Calculated properties

## HfCuGe in No. 139
PBEsol + SOC results
ρ(300 K): 12.0 micro-ohm cm

## erbium titanate in No. 227
HSE06 results
ε_inf: 4.87
refractive index (RI): 2.21
linear birefringence: 0.000
optical reflectivity at photon energies below Eg: 0.142
αe: 17.0 Å³ per formula unit

## SrCuSeF in No. 129
r2SCAN + SOC results
intrinsic S at 900 K: -599 μV K⁻¹

## Sc3Sb2Te in P63/mmc
r2SCAN+rVV10 results
density of states at the Fermi energy including spin-orbit interaction: 0.37 per eV per atom

## RbCd(CO3)F in P-6m2, electrons
r2SCAN + SOC results
(PF/τ)_max (300 K): 2.8 ×10¹⁰ W/(m K² s)
(PF/τ)_max (600 K): 7.7 ×10¹⁰ W/(m K² s)
(PF/τ)_max (900 K): 14 ×10¹⁰ W/(m K² s)

## Bi6MnSe10 in No. 166
r2SCAN+rVV10 and PBEsol+U results
strongest infrared line wavenumber: 84 cm-1
IR intensity of the most intense mode: 4148 km/mol
infrared intensity sum: 7581 km/mol
highest polar LO phonon frequency: 186 cm-1

## Cu2InGaS4 in No. 82, hole carriers
r2SCAN + SOC results
remark: The undoped crystal's own electrons and holes change the coefficient by 10 μV/K or more up to 10¹⁹ per cm³ at 900 K, and the second set's often at heavier doping and lower temperature too. Those values hang on the gap, and on giving electrons and holes the same relaxation time. r2SCAN usually makes a gap too narrow. HSE06 gives these bands a gap of 1.67 eV
600 K Seebeck coefficient when doped to 1e+18 carriers per cubic centimeter: 715 μV K⁻¹
600 K Seebeck coefficient when doped to 1e+19 carriers per cubic centimeter: 521 μV K⁻¹
600 K Seebeck coefficient when doped to 1e+20 carriers per cubic centimeter: 326 μV K⁻¹
600 K Seebeck coefficient when doped to 1e+21 carriers per cubic centimeter: 149 μV K⁻¹

## Cu2CdGeTe2S2 in C2
r2SCAN results
ε_inf: 11.3
vibrational part of the static dielectric constant: 2.78
refractive index (RI): 3.36
linear birefringence: 0.268
optical reflectivity at photon energies below Eg: 0.293
αe: 35.4 Å³ per formula unit

## SrAgInF6 in No. 102
r2SCAN results
atomic volume: 17.0 A^3/atom

## HgZnS2 in No. 115, n-type conduction
r2SCAN + SOC results
300 K Seebeck coefficient when doped to 1e+18 carriers per cubic centimeter: -224 μV K⁻¹
300 K Seebeck coefficient when doped to 1e+19 carriers per cubic centimeter: -78 μV K⁻¹
300 K Seebeck coefficient when doped to 1e+20 carriers per cubic centimeter: -23 μV K⁻¹

## Na2MgSiO4 in No. 7
r2SCAN results
maximum e33 over all directions: 0.83 C m⁻²
largest longitudinal piezoelectric charge coefficient: 11.0 pC/N
maximum shear piezoelectric coefficient d: 17.4 pC/N
magnitude of the piezoelectric charge constant under hydrostatic pressure: 1.7 pC/N
maximum longitudinal g coefficient: 170 mV m/N
largest squared thickness coupling factor: 9.5 %

## Co3Fe4(PO4)6 in No. 2
r2SCAN+U results
magnetic moment per atom: 0.00 Bohr magnetons per atom